DFT results

Crystal & System & Functional & Remark & Result \\
\hline
an adlayer of cod on Si-terminated IrSi(011) (axes b < a < c) & 1.57 nm² cell, cod: 1,5-cyclooctadiene & rev-vdW-DF2 & a forced packing, past saturation & work function for an areal density of 4.4 adsorbates per nm² 4.06 eV; average QTAIM (Bader) charge per adsorbate at 4.4 nm⁻² -0.70 e \\
Ru(0001) (clean surface) & reaction Hf(NO3)4 → HfN4O12* (with its ring open) at a full inhibitor layer of acetic acid (bound by AcOH → C2H3O2* + ½ H2; 7.6 per nm²), 10 Pa gas pressure, 1.57 nm² cell & transition-state theory on rev-vdW-DF2//r2SCAN+rVV10 & not checked against measurements; a product has no bond to the surface, and might desorb; an inhibitor lifts off the surface, over an unknown barrier; includes a rearrangement of the surface; the adsorbed precursor is ionized, so this holds only at about one per cell; the inhibitors move aside, over an unknown barrier; with estimated vibrations & log10 of the site-normalised net rate (s⁻¹) at 150 °C, parallel reactions not considered 0.2; log10 of the site-normalised net rate (s⁻¹) at 250 °C, parallel reactions not considered -0.2; log10 of the site-normalised net rate (s⁻¹) at 350 °C, parallel reactions not considered -0.5 \\